Computed values

Zr-N cleavage by aqueous HF2⁻ etchant on surface-oxidized Zr nitride (surface cluster model ZrF3-NHZr(OH)3), 3 additional explicit H₂O, etchant at 1 mol L⁻¹, path starting with binding of the new group at the metal center
functional: r2SCAN-D4/SMD//B3LYP-D4
remark: this method missed its lab check; the change with temperature is unreliable; the metal has fewer neighbors than in many solids, so may react far more easily than its film; the metal may hold too few waters; ωB97M-V's barriers on metals are below measured ones; forms with a further bridge, which can be much lower, were left out
log10(k_Eyring/s⁻¹) per bond at 80 °C with 1 mol/L etchant: 4.3